Task: estimate the SevenNet-0 (machine-learned potential) result for orthorhombic ZrNi6Pt2 (space group Immm).
Answer: B0 190 GPa

Task: estimate the PBEsol result for a neutral Ga interstitial in Ag3GaBi3S8 (space group R-3m) (30-atom cell, from the pure elements).
Answer: defect formation energy -0.75 eV

Q: What does HSE06 give for neutral Pd on the Lu site in trigonal LuPdAs (space group P31m) (27-atom supercell)?
A: The computed ε(lowest unoccupied) − ε(highest occupied) is 0.000 eV.

Q: What does r2SCAN+SOC give for a Pb-for-Sb substitution in half-Heusler ZrRuSb (on 1 of 8 sublattice sites)?
A: The substitution energy E_sub is 1.53 eV.

Q: What does HSE06 give for a neutral He interstitial defect in α-uranic oxide (space group P-3m1) (supercell size: 36 atoms, chemical potential limit: O-rich) (remark: doubtful: it includes the strain energy of another functional's geometry)?
A: The defect formation energy is 0.92 eV.

Q: What does MACE-MPA-0 (machine-learned potential) give for the (100) face of tetragonal WFePt2 (space group I4/mmm) (d_slab = 5.7 Å)?
A: The surface energy γ is 2.36 J/m².

Q: What does HSE06 give for the (10-10) face of hexagonal ScTiNi (space group P-62m) (d_slab = 9.1 Å)?
A: The electronic DOS in a window of about ±0.2 eV centered on the Fermi energy is 0.676 states/eV per atom.

Q: What does r2SCAN give for the (11-20) face of rhombohedral MgScPd4Sn2 (space group R-3m) (d_slab = 4.6 Å)?
A: The electronic DOS in a window of about ±0.2 eV centered on the Fermi energy is 0.535 states/eV per atom.

Q: What does PET-OMAD-S (machine-learned potential) give for a neutral Ge vacancy defect in tetragonal BaMg4Ge2Si (space group P4/mmm) (32-atom supercell, referenced to the pure elements)?
A: The defect formation energy is 1.71 eV.

Q: What does PBEsol give for Ni substituting for Pt (next to 6 Te) in Pt2Te3 (space group R-3m) (1 in 16)?
A: The electronic DOS in a window of about ±0.4 eV centered on the Fermi energy is 0.350 states/eV per atom.

Task: estimate the HISS result for MoCu5 (space group R32) (remark: doubtful).
Answer: average volume per atom 13.1 Å3/atom

Task: estimate the r2SCAN result for monoclinic ZnGePAs (space group Cc) (remark: doubtful).
Answer: conduction-band effective mass 0.22 m₀